Computed values

* BaMg2Zn2Ge2 in R-3m: PBEsol lowest optical phonon at the zone centre (negative if imaginary) 71.53 cm⁻¹
* (101̄0) Bi₂PdY₆ surface in P6̄2m, 21.7 Å thick layer: r2SCAN+D3(BJ)-ATM work function 3.1 eV
* BiSn₃Sc₂ in I4₁/amd: r2SCAN density of states within about 0.4 eV of the Fermi level 0.446 states/eV per atom
* GaPtGe in F4̄3m, Au substitutional on Pt (Au_{Pt}), 1 in every 8 substituted: r2SCAN lattice constant a 5.986 Å, mean distance from the doped site to its 8 nearest neighbours 2.657 Å, change in volume per atom 0.876 %
* ZnAg₂Cl₄ in I4̄, neutral Ag vacancy (V_{Ag}) (site 1 of 2), 35-atom cell, μi = μi(pure element): LAK (remark: doubtful: it includes the strain energy of another functional's geometry) defect formation energy 1.9 eV
* Rb₂SeF₄Br₂ in I4/mmm, Ba substitutional on Rb (Ba_{Rb}), 1 in every 8 substituted: PBEsol (remark: doubtful) net spin moment of the cell 0.333 μB, largest spin moment on one atom 0.025 μB
* Rh₂MoZr₃ in P4/mmm: HSE06 density of states within about 0.4 eV of the Fermi level 0.501 states/eV per atom
* VGe2 in P6222, (11-20) surface, 4.0 Å film: r2SCAN surface energy 1.2 J/m2
* ZnCaBa, (110) film, ~11 Å thick, outermost Ba replaced by Sr: HISS density of states within about 0.2 eV of the Fermi level 0.772 states/eV per atom
* Zn₃MgS₃Te in Pm: B3PW91 computed widest gap near the Fermi level 2.518 eV, computed gap between filled and empty levels 2.518 eV
* Au₂Pt₃, (0001) film, t_film ≈ 12 Å, surface ∥ parent {111}_cubic, outermost Pt → Cu: PBEsol density of states within about 0.2 eV of the Fermi level 0.366 states/eV per atom
* SrCaAuP in Cm: HSE06 elastic Debye temperature 166.7 K